First-principles data

crystal	system	method	charge on the Pd atom from Hirshfeld population analysis (HPA) [e]	Hirshfeld charge on the terminal H atom bonded to the central Pd [e]	q_Hirshfeld(hfac) [e]
gaseous PdH(hfac)	name: (hexafluoroacetylacetonato)hydridopalladium	ωB97X-D3(BJ)	0.57	-0.10	-0.47